First-principles data

Q: What does RPBE give for a Si dangling bond backed by two C and one N near the nitrided SiO2/4H-SiC(11-20) interface (0.6 Å into the 4H-SiC from interface 2, total charge 0, reaction: Si• + NH3 → Si-NH2 + H) (remark: one path at one site in one model; the bonds that change differ from those named; not checked against measurements)?
A: The IS energy referenced to the separated reactants, neutral dangling bond and gas-phase NH3 is 0.14 eV, the ETS relative to neutral DB + NH3(g) is 1.88 eV and the energy of the reaction-path end point relative to the neutral dangling bond and NH3 at infinite separation is 1.54 eV.

Q: What does HISS give for a threefold-coordinated Si atom (Si_3≡Si•) near the interface of HfO2/SiO2 on Si(001) (0.6 Å into the Si from interface 4, the lower (001) face of Si against SiO2, total charge 0, reaction: Si• + NH3 → Si-NH2 + H) (remark: one path at one site in one model; the bonds that change differ from those named; the released atom ends up bonded, not free; not checked against measurements)?
A: The IS energy referenced to the separated reactants, neutral dangling bond and gas-phase NH3 is 0.09 eV and the ETS relative to neutral DB + NH3(g) is 1.66 eV.

Q: What does hybrid DFT (HSE06) give for a Si dangling bond (backed by two Ge and one Si) near the interface of HfO2/SiO2 on Si0.75Ge0.25(001) strained to Si (0.6 Å into the Si0.75Ge0.25 from interface 4, the lower (001) face of Si0.75Ge0.25 against SiO2, total charge 0, reaction: Si• + NH3 → Si-NH2 + H) (remark: one path at one site in one model; the bonds that change differ from those named; the released atom ends up bonded, not free; not checked against measurements)?
A: The IS energy referenced to the separated reactants, neutral dangling bond and gas-phase NH3 is 0.18 eV, the ETS relative to neutral DB + NH3(g) is 1.55 eV and the energy of the reaction-path end point relative to the neutral dangling bond and NH3 at infinite separation is 1.04 eV.

Task: estimate the hybrid DFT (HSE06) result for a Si DB backed by three Si atoms near the Si(001)/HfO2 interface (0.7 Å into the Si from interface 2, the lower (001) face of Si against HfO2, total charge 0, reaction: Si• + NH3 → Si-NH2 + H) (remark: one path at one site in one model; the released atom ends up bonded, not free; not checked against measurements).
Answer: IS energy referenced to the separated reactants, neutral dangling bond and gas-phase NH3 -0.49 eV and energy of the reaction-path end point relative to the neutral dangling bond and NH3 at infinite separation -0.57 eV

Q: What does RPBE give for a Ga dangling bond (backed by three N) near the interface of SiO2 on the polar faces of GaN (0.7 Å into the GaN from interface 1, the Ga face, (0001), of GaN against SiO2, total charge 0, reaction: Ga• + NH3 → Ga-NH2 + H) (remark: one path at one site in one model; the released atom ends up bonded, not free; not checked against measurements)?
A: The IS energy referenced to the separated reactants, neutral dangling bond and gas-phase NH3 is 0.14 eV, the ETS relative to neutral DB + NH3(g) is 1.44 eV and the energy of the reaction-path end point relative to the neutral dangling bond and NH3 at infinite separation is 1.41 eV.

Q: What does hybrid DFT (HSE06) give for a Si dangling bond backed by two O and one Si near the SiO2/Si(111) interface (1.4 Å into the amorphous SiO2 from interface 1, total charge 0, reaction: Si• + NH3 → Si-NH2 + H) (remark: one path at one site in one model; the released atom ends up bonded, not free; an end point may not be fully relaxed; not checked against measurements)?
A: The IS energy referenced to the separated reactants, neutral dangling bond and gas-phase NH3 is 0.27 eV.